Simulation summary

Compound	System	Theory	Remark	net Ru atom uptake per ALD cycle at 200 °C [atoms/nm²]	net Ru atom uptake per ALD cycle at 300 °C [atoms/nm²]	net Ru atom uptake per ALD cycle at 400 °C [atoms/nm²]
Ru-on-Ru(10-15) thermal ALD (CpRu(CO)2Et → O2 → H2)	doses: 10 Pa for 2 s then 100 Pa for 10 s then 100 Pa for 10 s, with 5 s purges	a mean-field microkinetic model on rev-vdW-DF2 (worse than guessing on published processes)	this model missed its lab check; every site acts as a step edge in the model; the precursor already loosens a ligand as it lands; the model has no sink for the precursor's carbon, so any that stays limits growth; self-limited growth	3.0	2.7	2.8